Simulation summary

[r2SCAN+U] Ca2Ta2VO8 in C2/c: electron band mass = 5.30 m₀
[r2SCAN meta-GGA] Zr4InC2Bi in P-6m2: imaginary part of the interband dielectric function at 3 eV = 12, imaginary part of the interband dielectric function at 5 eV = 11